According to PBEsol+D3, the (010) surface of InS (Pnnm) (21.4 Å film) (remark: doubtful: it includes the strain energy of another functional's geometry) has a surface energy of 1.01 J/m².

According to PBE, the N2 Ti1 Zr1(11-20) surface (R-3m) (9.3 Å film) (remark: doubtful: it includes the strain energy of another functional's geometry) has a surface energy of 2.50 J/m².

At the PET-OMat-S (machine-learned potential) level, the antifluorite potassium hexachloroplatinate(1 1 0) surface (10.3 Å film) shows a surface energy of 0.08 J/m².

According to PBE, the (11-20) surface of TiSiC2 (P3m1) (9.7 Å film) (remark: doubtful: it includes the strain energy of another functional's geometry) has a surface energy of 1.91 J/m².

According to PBEsol, the Fe3 Sn1(1 1 0) surface (Fm-3m) (4.2 Å film) has a surface energy of 1.63 J/m².

At the MACE-MPA-0 (machine-learned potential) level, the Al2 As2 In3 P3(11-20) surface (R3m) (8.3 Å film) shows a surface energy of 0.52 J/m².

At the PET-OMat-S (machine-learned potential) level, the thortveitite-type indium germanate(1 1 0) surface (16.0 Å film) shows a surface energy of 0.80 J/m².

According to PBE, the Ge1 Si3 Ti1 Zr1(1 0 0) surface (C2) (4.4 Å film) has a surface energy of 1.36 J/m².

According to PET-MAD-S 1.6 (machine-learned potential), the La1 Sr1(11-20) surface (P-6m2) (9.6 Å film) has a surface energy of 0.57 J/m².

At the SCAN level, the (11-20) surface of GaTaC2 (R3m) (8.6 Å film) (remark: doubtful: it includes the strain energy of another functional's geometry) shows a surface energy of 2.12 J/m².

According to PET-OMAD-S (machine-learned potential), the cotunnite-type calcium hydride(0 1 0) surface (8.8 Å film) has a surface energy of 0.76 J/m².

According to PBEsol, the Ba1 F4 Sr1(11-20) surface (R-3m) (8.6 Å film) has a surface energy of 0.61 J/m².

According to PBEsol, the (0 0 1) surface plane of osbornite (titanium nitride) (16.8 Å film) has a surface energy of 1.52 J/m².

At the LDA (VWN) level, the hexagonal lanthanum oxide(0001) surface (P-3m1) (12.1 Å film) (remark: doubtful: it includes the strain energy of another functional's geometry) shows a surface energy of 0.95 J/m².

According to RPBE, the Cd1 H2 Sn1 Sr1(11-20) surface (P3m1) (14.2 Å film) has a surface energy of 0.37 J/m².

According to PBE, the (100) surface of Sc5InN6 (C2/m) (4.8 Å film) has a surface energy of 2.90 J/m².

According to PBEsol, the (1 1 0) surface plane of HZO (HfZrO4) (I41/a) (3.6 Å film) has a surface energy of 0.99 J/m².

At the LDA level, the (11-20) surface of CrFeTe2 (P-3m1) (4.0 Å film) (remark: doubtful: it includes the strain energy of another functional's geometry) shows a surface energy of 0.75 J/m².

At the r2SCAN level, the chalcopyrite cadmium germanium arsenide(1 1 0) surface (16.8 Å film) shows a surface energy of 0.59 J/m².

At the PET-OMat-S (machine-learned potential) level, the Al4 Ga1 P5(1 0 0) surface (I-4) (17.3 Å film) shows a surface energy of 1.44 J/m².

At the PBEsol level, the (1 1 0) surface plane of tantalum pentoxide (Ta2O5) (Cmmm) (11.1 Å film) shows a surface energy of 0.70 J/m².

At the PW91 level, the (0 0 1) surface plane of yttrium niobate (YNbO4) (P2/c) (10.5 Å film) (remark: doubtful: it includes the strain energy of another functional's geometry) shows a surface energy of 0.84 J/m².

At the SevenNet-l3i5 (machine-learned potential) level, the (110) surface of AgO4I (I-42m) (3.7 Å film) shows a surface energy of 0.09 J/m².

At the MACE-MPA-0 (machine-learned potential) level, the (110) surface of LaTaN2O (Fmmm) (5.6 Å film) shows a surface energy of 0.97 J/m².